{"formula": "LaSb2O5N", "sg": "#8", "xc": "HSE06", "magnetic moment per atom [μ_B/atom]": 0.00}
{"formula": "Na3Ac2Ta3O12", "sg": "#148", "xc": "HSE06", "magnetic moment per atom [μ_B/atom]": 0.00}
{"formula": "BaAl2S4", "sg": "#66", "xc": "r2SCAN", "magnetic moment per atom [μ_B/atom]": 0.00}
{"formula": "Mg4Ni2U2O11", "sg": "#123", "xc": "r²SCAN+U", "magnetic moment per atom [μ_B/atom]": 0.00}
{"formula": "Ba2PbCeO6", "sg": "#87", "xc": "r2SCAN", "magnetic moment per atom [μ_B/atom]": 0.00}
{"formula": "LuRhS3", "sg": "Pnma", "xc": "r2SCAN", "magnetic moment per atom [μ_B/atom]": 0.00}
{"formula": "TiWC2", "sg": "#166", "xc": "r2SCAN", "magnetic moment per atom [μ_B/atom]": 0.00}
{"formula": "KMgPO4", "sg": "#82", "xc": "HSE06", "magnetic moment per atom [μ_B/atom]": 0.00}
{"formula": "CaBe(CO3)2", "sg": "#122", "xc": "r2SCAN", "magnetic moment per atom [μ_B/atom]": 0.00}
{"formula": "Li2BaCaH6", "sg": "#123", "xc": "r²SCAN+rVV10", "magnetic moment per atom [μ_B/atom]": 0.00}
{"formula": "CaNi4Cu", "sg": "P-6m2", "xc": "PBEsol", "magnetic moment per atom [μ_B/atom]": 0.24}
{"formula": "CrH(NH2)2", "sg": "#63", "xc": "r²SCAN+rVV10", "magnetic moment per atom [μ_B/atom]": 0.00}
{"formula": "YFe2Ge3", "sg": "Cmmm", "xc": "r2SCAN", "remark": "the magnetic order is undecided", "magnetic moment per atom [μ_B/atom]": 0.00}
{"formula": "NiAs-type MnO", "sg": "P63/mmc", "xc": "HSE06", "magnetic moment per atom [μ_B/atom]": 0.00}
{"formula": "Li12Mg17", "sg": "I-43m", "xc": "r2SCAN", "magnetic moment per atom [μ_B/atom]": 0.00}
{"formula": "SiO(SO4)", "sg": "#97", "xc": "r2SCAN", "magnetic moment per atom [μ_B/atom]": 0.00}
{"formula": "ScCuGe", "sg": "#216", "xc": "r2SCAN", "magnetic moment per atom [μ_B/atom]": 0.00}
{"formula": "CaSiP2", "sg": "#122", "xc": "r²SCANh", "magnetic moment per atom [μ_B/atom]": 0.00}
{"formula": "CoSc2CrO6", "sg": "#146", "xc": "PBE", "magnetic moment per atom [μ_B/atom]": 0.30}
{"formula": "LuY2O3Cl3", "sg": "#59", "xc": "r²SCAN+D4", "magnetic moment per atom [μ_B/atom]": 0.00}
{"formula": "MnPtReO7", "sg": "#12", "xc": "r2SCAN", "magnetic moment per atom [μ_B/atom]": 0.00}
{"formula": "Li2Zn2O3", "sg": "#5", "xc": "r2SCAN", "magnetic moment per atom [μ_B/atom]": 0.00}
{"formula": "W2CoIr4Ga", "sg": "#123", "xc": "r2SCAN", "magnetic moment per atom [μ_B/atom]": 0.00}
{"formula": "CoAlSi", "sg": "#64", "xc": "r2SCAN", "magnetic moment per atom [μ_B/atom]": 0.00}
{"formula": "LaPtAl3", "sg": "I4mm", "xc": "PBE", "magnetic moment per atom [μ_B/atom]": 0.00}
{"formula": "K2PtI6", "sg": "#225", "xc": "PBE", "magnetic moment per atom [μ_B/atom]": 0.00}
{"formula": "KInO2", "sg": "#122", "xc": "r2SCAN", "magnetic moment per atom [μ_B/atom]": 0.00}
{"formula": "Ta3C2N", "sg": "#160", "xc": "r2SCAN", "magnetic moment per atom [μ_B/atom]": 0.00}
{"formula": "NaCoSi2O6", "sg": "Pbca", "xc": "r2SCAN", "magnetic moment per atom [μ_B/atom]": 0.00}
{"formula": "Cs2InSnBr6", "sg": "#123", "xc": "r²SCAN+rVV10", "magnetic moment per atom [μ_B/atom]": 0.00}
{"formula": "HgCdO2", "sg": "C2/m", "xc": "r2SCAN", "magnetic moment per atom [μ_B/atom]": 0.00}
{"formula": "Ba2Mn2O5", "sg": "#139", "xc": "r²SCAN+U", "magnetic moment per atom [μ_B/atom]": 0.00}